Q: What does PET-OMAD-S (machine-learned potential) give for Ti4PAsSb2 in P2/m?
A: The energy of formation is -0.78 eV/atom.